DFT results

InY2SbO7 (Imma) | GW (G0W0@r2SCAN) | computed direct band gap 4.60 eV | VBM quasiparticle weight Z 0.78 | Z factor at the conduction band edge 0.83 | computed E_g^SOC 4.61 eV | computed lowest direct bandgap including spin-orbit interaction 4.61 eV; vs experimental value: InY2SbO7 (pyrochlore, Fd-3m): optical gap 2.62 eV
UK2As2Se6 (P-1) | HSE | computed direct band gap 2.30 eV
Tl4HgI6 (P4/mnc) | HSE | computed direct band gap 1.76 eV | computed E_g^SOC 1.66 eV | computed lowest direct bandgap including spin-orbit interaction 1.66 eV
C22H18N4O2S2 (P-1) | HSE | computed direct band gap 2.78 eV | computed E_g^SOC 2.77 eV